DFT results

[the Wannier-Mott model (on r2SCAN's masses and permittivity)] beta-copper mercury iodide: radius of the exciton by the Wannier-Mott model = 21.6 Å, binding energy of the exciton by the Wannier-Mott model = 0.051 eV
[the Wannier-Mott model (on r2SCAN's masses and permittivity)] orthorhombic NaSbTe2 (Fdd2, no. 43): radius of the exciton by the Wannier-Mott model = 51.9 Å, binding energy of the exciton by the Wannier-Mott model = 0.011 eV
[the Wannier-Mott model (on r2SCAN's masses and permittivity)] InSeBr (R3m): radius of the exciton by the Wannier-Mott model = 17.6 Å, binding energy of the exciton by the Wannier-Mott model = 0.076 eV
[the Wannier-Mott model (on r2SCAN's masses and permittivity)] HgZn3O4 (I-4m2): radius of the exciton by the Wannier-Mott model = 12.7 Å, binding energy of the exciton by the Wannier-Mott model = 0.118 eV
[the Wannier-Mott model (on r2SCAN's masses and permittivity)] tetragonal ordered Ta0.5Nb2.5As2Se5 (I4mm, no. 107): radius of the exciton by the Wannier-Mott model = 30.9 Å, binding energy of the exciton by the Wannier-Mott model = 0.012 eV
[the Wannier-Mott model (on r2SCAN's masses and permittivity)] hexagonal RbNbO2 (P6_3/mmc, no. 194): radius of the exciton by the Wannier-Mott model = 9.3 Å, binding energy of the exciton by the Wannier-Mott model = 0.100 eV
[the Wannier-Mott model (on r2SCAN's masses and permittivity)] monoclinic Hg2PCl2 (C2/m, no. 12): radius of the exciton by the Wannier-Mott model = 10.0 Å, binding energy of the exciton by the Wannier-Mott model = 0.114 eV
[the Wannier-Mott model (on r2SCAN's masses and permittivity)] tetragonal barium trisulfide (BaS3) (P-42_1m, no. 113): radius of the exciton by the Wannier-Mott model = 7.5 Å, binding energy of the exciton by the Wannier-Mott model = 0.171 eV
[the Wannier-Mott model (on r2SCAN's masses and permittivity)] Hg2SnSe4 (Pc): radius of the exciton by the Wannier-Mott model = 60.7 Å, binding energy of the exciton by the Wannier-Mott model = 0.014 eV
[the Wannier-Mott model (on r2SCAN's masses and permittivity)] Hg2I3Cl (C2): radius of the exciton by the Wannier-Mott model = 15.3 Å, binding energy of the exciton by the Wannier-Mott model = 0.090 eV
[the Wannier-Mott model (on r2SCAN's masses and permittivity)] tetragonal Ag4SbSe4Br (I-4, no. 82): radius of the exciton by the Wannier-Mott model = 43.6 Å, binding energy of the exciton by the Wannier-Mott model = 0.018 eV
[the Wannier-Mott model (on r2SCAN's masses and permittivity)] SbTeI (P3m1): radius of the exciton by the Wannier-Mott model = 17.6 Å, binding energy of the exciton by the Wannier-Mott model = 0.033 eV
[the Wannier-Mott model (on r2SCAN's masses and permittivity)] defect chalcopyrite cadmium indium telluride (I-4, no. 82): radius of the exciton by the Wannier-Mott model = 49.2 Å, binding energy of the exciton by the Wannier-Mott model = 0.018 eV
[the Wannier-Mott model (on r2SCAN's masses and permittivity)] defect chalcopyrite zinc gallium telluride: radius of the exciton by the Wannier-Mott model = 45.8 Å, binding energy of the exciton by the Wannier-Mott model = 0.018 eV
[the Wannier-Mott model (on r2SCAN's masses and permittivity)] orthorhombic ordered CuGaSe1.5S0.5 (Fmm2, no. 42): radius of the exciton by the Wannier-Mott model = 80.9 Å, binding energy of the exciton by the Wannier-Mott model = 0.010 eV
[the Wannier-Mott model (on r2SCAN's masses and permittivity)] wurtz-kesterite Li2ZnSnS4: radius of the exciton by the Wannier-Mott model = 9.4 Å, binding energy of the exciton by the Wannier-Mott model = 0.164 eV
[the Wannier-Mott model (on r2SCAN's masses and permittivity)] Mo2Se3S (P3m1): radius of the exciton by the Wannier-Mott model = 12.5 Å, binding energy of the exciton by the Wannier-Mott model = 0.050 eV
[the Wannier-Mott model (on r2SCAN's masses and permittivity)] Ca2CSb (I4/mmm): radius of the exciton by the Wannier-Mott model = 8.6 Å, binding energy of the exciton by the Wannier-Mott model = 0.087 eV
[the Wannier-Mott model (on r2SCAN's masses and permittivity)] chalcopyrite copper gallium disulfide: radius of the exciton by the Wannier-Mott model = 31.3 Å, binding energy of the exciton by the Wannier-Mott model = 0.031 eV
[the Wannier-Mott model (on r2SCAN's masses and permittivity)] molybdenite (molybdenum disulphide) (P6_3/mmc, no. 194): radius of the exciton by the Wannier-Mott model = 11.6 Å, binding energy of the exciton by the Wannier-Mott model = 0.059 eV
[the Wannier-Mott model (on r2SCAN's masses and permittivity)] Cd3O2S (Cmc21): radius of the exciton by the Wannier-Mott model = 38.4 Å, binding energy of the exciton by the Wannier-Mott model = 0.031 eV
[the Wannier-Mott model (on r2SCAN's masses and permittivity)] tetragonal copper aluminum telluride (CuAlTe2) (I-42d, no. 122): radius of the exciton by the Wannier-Mott model = 44.9 Å, binding energy of the exciton by the Wannier-Mott model = 0.019 eV
[the Wannier-Mott model (on r2SCAN's masses and permittivity)] stannite Cu2ZnSiTe4 (I-42m): radius of the exciton by the Wannier-Mott model = 85.8 Å, binding energy of the exciton by the Wannier-Mott model = 0.008 eV
[the Wannier-Mott model (on r2SCAN's masses and permittivity)] tetragonal copper indium telluride (CuInTe2) (I-42d, no. 122): radius of the exciton by the Wannier-Mott model = 178.1 Å, binding energy of the exciton by the Wannier-Mott model = 0.003 eV